First-principles data

Task: estimate the transition-state theory on r2SCAN+rVV10 result for MoCl5 adsorbed on a full inhibitor layer of diethyl sulfide (bound by Et2S → C2H5S* + C2H5*; 2.2 per nm²) on clean TiN(100) (10 Pa gas pressure, 1.78 nm² cell) (remark: not checked against measurements; with estimated vibrations).
Answer: log10 of the equilibrium fractional coverage by the intact molecule at 400 °C, ignoring reactions 0.0

Task: estimate the transition-state theory on HSE06-D3(BJ)//r2SCAN+rVV10 result for HfCl4 adsorbed on a full inhibitor layer of aniline (bound by aniline + NH2* → C6H6N* + NH3; 3.8 per nm²), less one molecule per cell, on aminated m-HfO2(001) (3.8 μ-NH2 and 3.8 μ-OH per nm²) (10 Pa gas pressure, 1.06 nm² cell) (remark: not checked against measurements; the slab has a lower form; with estimated vibrations).
Answer: log10 of the equilibrium fractional coverage by the intact molecule at 250 °C, ignoring reactions 0.0

Q: What does transition-state theory on ωB97M-V//r2SCAN+rVV10 give for MoO2Cl2 adsorbed on a full inhibitor layer of octylphosphonic acid (bound by OctPO3H2 + OH* → PC8H18O3* + H2O; 4.1 per nm²), less one molecule per cell, on a-SiO2 (4.1 OH/nm²) (10 Pa gas pressure, 1.45 nm² cell) (remark: not checked against measurements; one patch of a glass that a learned potential made; the reference layer relaxed to a lower form; the slab has a lower form; with estimated vibrations)?
A: The log10 of the equilibrium fractional coverage by the intact molecule at 400 °C, ignoring reactions is -10.1.

Q: What does transition-state theory on optB88-vdW//r2SCAN+rVV10 give for Hf(NO3)4 adsorbed on a full inhibitor layer of butanethiol (bound by BuSH → C4H9S* + ½ H2; 6.1 per nm²) on bare tungsten(110) (10 Pa gas pressure, 1.48 nm² cell) (remark: not checked against measurements; the adsorbed precursor is ionized, so this holds only at about one per cell; with estimated vibrations)?
A: The log10 of the equilibrium fractional coverage by the intact molecule at 250 °C, ignoring reactions is -4.6.